Computed values

WCrN₂ (Cm) by hybrid DFT (HSE06) => maximum spin magnetic moment on a single atom 3.180 Bohr magnetons
PbIn₂HgBr₄ (C2/m) by DFT (PBEsol) => harmonic average of the effective mass of holes over crystal directions 0.476 m0, highest phonon frequency at q = 0 for the cell used in the calculation 130.6 cm-1
A15 V3Ir (Pm-3n), Zr substituting for V, 1 in 24 by DFT (PBEsol) => energy of substitution 0.75 eV
BiNiIn (F4̄3m), Ni-site Al, substituted fraction x = 1/8 by PET-OMat-S (machine-learned potential) => energy of substitution 0.73 eV
Hg₂AgPd₄ (Immm) by DFT (PBEsol) => density of states within about 0.4 eV of the Fermi energy 0.387 states/eV per atom, polycrystalline shear modulus in the Voigt-Reuss-Hill approximation 44.76 GPa, E_VRH 122.6 GPa, highest phonon frequency at q = 0 for the cell used in the calculation 187.2 cm-1, mixing enthalpy with respect to Immm Pd₄Ag₃ and Immm Pd₄Hg₃ -20.00 meV per atom, ν (Hill average) 0.370
Zn₂CdMgO₄ (R3m), neutral vacancy on the Cd sublattice, 32-atom host supercell by HSEsol => calculated HOMO-LUMO gap 0.995 eV, M_tot per cell 2 Bohr magnetons, maximum spin magnetic moment on a single atom 0.566 Bohr magnetons
Mg₄CaSrO₆ (C2/m) by SevenNet-l3i5 (machine-learned potential) => bulk elastic modulus 112 GPa
Sc₃AsS₂ (Immm), neutral As self-interstitial, 30-atom host supercell, chemical potentials taken from the elemental phases by DFT (r2SCAN) => E_form 3.92 eV
HHgOF (P2₁2₁2₁), O-site N, substituted fraction x = 1/8 by rVV10 => energy of substitution 3.70 eV
Rh₁₂Ce₄Si (Im3̄m), neutral antisite Rh on the Ce sublattice, 34-atom host supercell, chemical potentials taken from the elemental phases by MACE-MPA-0 (machine-learned potential) => E_form 4.01 eV
Cs2NaMnH6 (P-3m1), neutral Mn vacancy, 60-atom cell by MGGAC => M_tot per cell 13 Bohr magnetons, maximum spin magnetic moment on a single atom 3.156 Bohr magnetons
Mo₅V₆Ti (010) (Cmmm), 6.5-Å-thick slab by HSEsol => density of states within about 0.2 eV of the Fermi energy 0.924 states/eV per atom
magnesium orthosilicate (P3̄m1), Mg-site Mn (site 1 of 2), substituted fraction x = 1/12 by DFT (r2SCAN) => M_tot per cell 5 Bohr magnetons, maximum spin magnetic moment on a single atom 4.521 Bohr magnetons
tetragonal Nb₄N₃, Nb-site Re (5-fold site), substituted fraction x = 1/20 by DFT (r2SCAN) => energy of substitution 2.88 eV
Ti4SnBiN2 (P-6m2) by r2SCAN+SOC => density of states within about 0.2 eV of the Fermi energy 0.594 states/eV per atom
Cu₈P (I4/mmm), neutral antisite P on the Cu sublattice (next to 10 Cu and 2 P), 27-atom host supercell by DFT (PBEsol) => density of states within about 0.4 eV of the Fermi energy 0.322 states/eV per atom
zinc oxide (110) (I4/m), 17.4-Å-thick slab by HSEsol => E_vac − E_CBM 3.96 eV [experimental value: ZnO (P63mc): electron affinity 4.35 eV (approximate)]
NiSn₂F₆ (P3̄), isolated sheet, 2-layer by HISS => magnetization M 0.22 Bohr magnetons per atom
HgPF₆Br, isolated sheet by DFT (PBEsol) => cell parameter a 4.533 Å
AlRuTi₄N₂ (P6̄m2), Ru-site Sn, substituted fraction x = 1/4 by DFT (PBEsol) (remark: doubtful) => energy of substitution -0.34 eV
Hg₃MgTe₄ (112̄0) (R3m), 11.5-Å-thick slab by hybrid DFT (HSE06) (remark: doubtful: it includes the strain energy of another functional's geometry) => surface formation energy 0.19 J/m^2
Sn₃ZrZn₂O₁₀ (Cm) by DFT (r2SCAN) (remark: doubtful) => harmonic average of the effective mass of holes over crystal directions 1.625 m0
Ru₂MnAs (110) (Fm3̄m), 4.2-Å-thick slab by PBEsol+SOC => magnetization M 0.75 Bohr magnetons per atom
tungsten diboride (112̄0) (R3̄m), 11.7-Å-thick slab by HISS+SOC => vacuum work function 4.53 eV